First-principles data

Crystal, Symmetry, System, Method, Remark, Result
BiAsSe3, R3m, -, mBEEF, doubtful: it includes the strain energy of another functional's geometry, formation energy per atom -0.12 eV per atom
AcOBr(100) slab, P4/nmm, 8.5 Å thick layer, r²SCAN+D3(BJ)-ATM, -, ionization energy 5.71 eV
ordered Ta1.5Nb1.5Pt(10-10) slab, R32, 8.4 Å thick layer, HSE03, -, vacuum work function 4.04 eV
hafnium oxide Hf4O, Pm-3m, "neutral Va_O, 40 atoms per supercell", HSE06, -, mean density of states in a window of roughly ±0.4 eV centred on E_F 0.557 states/eV per atom
Ti2Co, -, "(001) film, about 10 Å thick ({100} on the underlying cubic axes)", PBEsol, -, vacuum work function 4.24 eV
HgSb2, -, "(110) film, about 10 Å thick, with As for the outermost Sb", TM, -, vacuum work function 4.63 eV
Cu2GeS3(100) slab, Imm2, 5.6 Å thick layer, MACE-MPA-0 (machine-learned potential), -, surface formation energy 0.38 J/m2
Ti2W intermetallic, P21/m, -, PBEsol, -, mean atomic volume 16.1 Å³ per atom
TaRhCu2 intermetallic, I-4m2, "neutral Rh_Ta, 36-atom simulation cell, with respect to the elemental phases", PBEsol, -, defect formation enthalpy ΔH_f 0.50 eV
In2AlN3, P-3m1, "(10-10) surface, 10.9 Å film", HSE06, doubtful, vacuum work function 5.03 eV
strontium lead fluoride Sr5Pb3F, Fmmm, "neutral Va_Pb (9-fold site), 36-atom simulation cell, with respect to the elemental phases", LDA, doubtful: it includes the strain energy of another functional's geometry, defect formation enthalpy ΔH_f 1.38 eV
lanthanum scandium germanide La3Sc2Ge3, P63/mcm, "neutral N_i, 32 atoms per supercell", HSE06, -, mean density of states in a window of roughly ±0.4 eV centred on E_F 0.681 states/eV per atom
Ti2CoZn intermetallic, P4/mmm, "(110) face, 8.5 Å thick layer", r2SCAN, -, magnetic moment per atom 0.21 Bohr magnetons per atom
NbAu4Ag intermetallic, P4/mmm, "(110) face, 4.1 Å thick layer", PBEsol, -, vacuum work function 4.80 eV
Zn3S2Se, P3m1, "Cl substituting for Se, 1 in 4", r2SCAN, -, ΔE_sub 1.60 eV
copper aluminum oxide CuAl2O4, I41/amd, "Mg_Cu, substituted fraction x = 1/4", r2SCAN, "doubtful: the cells may differ in a second way, such as a distortion that only some of them made, so their differences needn't come from the stated change", ΔE_sub -5.60 eV
tantalum niobium vanadium carbide Ta4NbV3C8, Pmm2, "Ge_C (site 4 of 6), substituted fraction x = 1/16", r2SCAN, -, unit cell dimension a 3.152 Å; unit cell dimension b 8.786 Å; length of lattice vector c 6.259 Å; mean distance between the dopant and its 6 nearest neighbours 2.404 Å; ΔV_atom/V_atom 4.027 %
lanthanum niobium silicide LaNbSi3, P63/mmc, "(11-20) face, 9.3 Å thick layer", PBEsol, -, surface formation energy 1.81 J/m2
strontium hafnium phosphide SrHfP2, R3m, "(11-20) face, 5.7 Å thick layer", PET-MAD-S 1.6 (machine-learned potential), -, surface formation energy 1.18 J/m2
2H-WSe2, -, "Ce_W, substituted fraction x = 1/8", r²SCAN+D3(BJ), doubtful, ΔE_sub 0.16 eV
Fe3Ni4 intermetallic, Immm, "(110) face, 10.1 Å thick layer", PBEsol, -, mean density of states in a window of roughly ±0.2 eV centred on E_F 0.931 states/eV per atom; DOS spin polarization near E_F -61.50 %; max. atomic spin moment m_s 2.824 μ_B
LaRuZn intermetallic, -, "(10-10) thin film, ca. 12 Å thick, in the ordered crystal's own setting", HSE06, -, calculated band gap 0.00 eV
Yb3Pt4 intermetallic, R-3, "neutral Va_Pt (site 2 of 3), 28-atom supercell, Yb-rich conditions", PET-OMat-S (machine-learned potential), -, defect formation enthalpy ΔH_f -0.47 eV
Ag3Br2Cl2, P-1, "I_Br, substituted fraction x = 1/10", r²SCAN+SOC, -, mean density of states in a window of roughly ±0.4 eV centred on E_F 0.408 states/eV per atom